DFT results

compound; system; method; remark; activation energy for molecular desorption from the Arrhenius equation at 250 °C [eV]; log10 of the molecular desorption rate constant in s⁻¹ at 150 °C; log10 of the molecular desorption rate constant in s⁻¹ at 250 °C; log10 of the molecular desorption rate constant in s⁻¹ at 350 °C
amorphous HfO2 with 6.7×10¹⁴ OH/cm²; "(cyclopentadienyl)tris(dimethylamido)hafnium adsorbed on a full inhibitor layer of (dimethylamino)trimethylsilane (bound by SiMe3(NMe2) + H* → SiC3H9* + C2H7N; 2.5 per nm²), less one molecule per cell,, 1.19 nm² supercell"; transition-state theory on optB88-vdW//r²SCAN+rVV10; "not checked against measurements; one patch of a glass that a learned potential made; with estimated vibrations"; 1.29; 3.7; 6.7; 8.7